Simulation summary

Task: estimate the r2SCAN+U result for triclinic MgCoAs2O7 (P1).
Answer: E_form -1.8 eV/atom

Q: What does DFT-r2SCAN give for monoclinic Zr4PTe5 (C2/m)?
A: The ρ is 6.34 g/cm^3, the signed distance to the hull of all other phases (positive above) is 19 meV/atom, the cohesive energy is 4.92 eV/atom and the density of states at the Fermi energy is 0.32 per eV per atom.

Q: What does the study of a defect (r2SCAN, along one configuration coordinate) give for a phosphorus atom occupying a sulfur lattice site (PS) in monoclinic Li3PaS4 (P2/c)?
A: The Huang-Rhys factor of the defect is 14.5 and the room-temperature linewidth of the acceptor emission band is 0.41 eV.

Task: estimate the r2SCAN+rVV10 result for the (11-3) monoclinic ZrNi3As2 surface (C2/m) (spin polarisation off).
Answer: work function φ 4.6 eV

Task: estimate the r2SCAN, against HSE06's band edges result for a ruthenium atom occupying a vanadium lattice site (Ru_V) in triclinic BaV8O21 (P-1).
Answer: donor level below the CBM 1.08 eV, acceptor level above the VBM 1.85 eV, distance of the deepest charge transition level from the closer band edge 1.08 eV, photon energy ħω_max at the maximum of the defect emission band 0.70 eV and classical capture barrier 0.19 eV

Task: estimate the DFT-r2SCAN result for AgHg4Se5 (R3m).
Answer: E_form -0.2 eV/atom

Q: What does DFT-HSE06 give for trigonal CaBe2P2 (P-3m1)?
A: The magnetic moment is 0.0 μB per atom.

Task: estimate the r2SCAN+rVV10 result for a neutral vacant tellurium site (VTe) in tetragonal Ga4GeSb2Te (I-42m).
Answer: vacancy-induced change in total magnetic moment 0.00 Bohr magnetons

Q: What does DFT-r2SCAN give for cubic Ti6Ga2O (Fm-3m)?
A: The ρ is 5.55 g/cm^3, the signed distance to the hull of all other phases (positive above) is 27 meV/atom and the cohesive energy is 5.02 eV/atom.

Task: estimate the DFT-r2SCAN result for a sulfur interstitial (S_i) in orthorhombic trinickel boride (Ni3B) (Pnma) (remark: with one B atom pushed out of its site).
Answer: relaxation volume of one S interstitial 14.6 Å^3

Task: estimate the DFT-r2SCAN result for the (111) cubic Sc2OsIr surface (Fm-3m).
Answer: work function φ 3.9 eV

Q: What does DFT-r2SCAN give for orthorhombic Pd4InSb (Pnma)?
A: The calculated band-gap energy is 0.0 eV.

Q: What does r2SCAN+rVV10 give for monoclinic Na2PdF4 (P21/c)?
A: The atomic volume is 13 Å³/atom.

Q: What does DFT-r2SCAN give for the (116) tetragonal WPd7 surface (I4/mmm)?
A: The work function φ is 4.9 eV.

Q: What does DFT-r2SCAN give for Ca2SiO4 (Fd-3m)?
A: The ρ is 3.38 g/cm^3, the signed distance to the hull of all other phases (positive above) is 231 meV/atom and the cohesive energy is 5.98 eV/atom.
Experiment gives Ca2SiO4 (β (larnite), P21/c) a density of 3.31 g/cm³ (X-ray density).

Task: estimate the r2SCAN+rVV10 result for Ge2SeS (P21/m).
Answer: magnetic moment 0.0 μB per atom

Task: estimate the DFT-r2SCAN result for cubic ordered LiMg0.5Hg0.5 (F-43m).
Answer: elastic shear modulus 19 GPa and Young's modulus of elasticity 48 GPa

Q: What does r2SCAN+rVV10 give for tetragonal TiBi (P4/nmm)?
A: The magnetic moment is 0.0 μB per atom.

Q: What does r2SCAN+rVV10 give for the (100) surface of SO3 (P21/c)?
A: The surface energy is 0.1 J/m².

Task: estimate the DFT-r2SCAN result for hexagonal ErFe3Co2 (P6/mmm).
Answer: atomic volume 14 Å³/atom

Q: What does r2SCAN+rVV10 give for cubic scandium digermanate (Sc2Ge2O7) (Fd-3m)?
A: The elastic shear modulus is 139 GPa and the Young's modulus of elasticity is 350 GPa.

Task: estimate the DFT-r2SCAN result for monoclinic Na3Mn2SbO6 (C2/m).
Answer: site magnetic moment (max.) 4.21 Bohr magnetons, magnetic polarization J 0.00 T and energy of the lowest non-ferromagnetic order relative to the ferromagnetic state -30 meV per magnetic atom

Task: estimate the a search for surface states (r2SCAN) result for cubic zinc monoxide (ZnO) (F-43m).
Answer: calculated energy depth to which empty surface states extend into the bandgap 0.00 eV, calculated extent of occupied surface states into the band gap 0.05 eV and calculated energy range of the band gap covered by surface states 0.05 eV

Q: What does DFT-HSE06 give for rhombohedral ScInTe3 (R3m)?
A: The calculated band-gap energy is 1.2 eV.

Task: estimate the DFT-PBEsol result for Pt3Sn2Sb4 (Pm).
Answer: bulk modulus B 109 GPa

Task: estimate the a fit to the RPA's screening (on r2SCAN's bands) result for tetragonal In2GeSe (I-42d).
Answer: range-separation parameter μ 1.12 Å⁻¹

Task: estimate the r2SCAN+rVV10 result for a neutral vacant bismuth site (VBi) in trigonal BiGeTe3 (P-31m) (at the Bi-rich extreme).
Answer: E_form 2.2 eV

Q: What does DFT-r2SCAN give for rhombohedral Ca3Sc4O9 (R3)?
A: The separation between the self-trapped electron level and the bottom of the conduction band is 1.57 eV, the electron self-trapping energy is 0.58 eV and the Sc-site electron polaron level below the conduction band edge is 1.57 eV.

Q: What does RPBE give for the (112) tetragonal SrGa4 surface (I4/mmm) (remark: on (112), next to Ga and Sr)?
A: The RPBE dissociative adsorption energy of NH3 (adjacent fragments) is 0.21 eV.

Task: estimate the r2SCAN+rVV10 result for tetragonal Y6Al3O2 (I4/mmm).
Answer: bulk modulus B 71 GPa

Task: estimate the r2SCAN+rVV10 result for PbFCl-type calcium chlorofluoride.
Answer: ρ 3.11 g/cm^3, signed distance to the hull of all other phases (positive above) -44 meV/atom and cohesive energy 5.07 eV/atom

Task: estimate the RPBE result for the (001) orthorhombic Y3Ge5 surface.
Answer: RPBE E_ads(N2, molecular) -0.07 eV